{"compound": "low quartz (silica)", "method": "rSCAN", "remark": "doubtful: it includes the strain energy of another functional's geometry", "energy relative to the rutile phase [meV atom⁻¹]": -123.7}
{"compound": "fluorite-type SnO2", "space_group": "Fm-3m", "method": "PET-OMAD-S (machine-learned potential)", "energy relative to the rutile phase [meV atom⁻¹]": 226.8}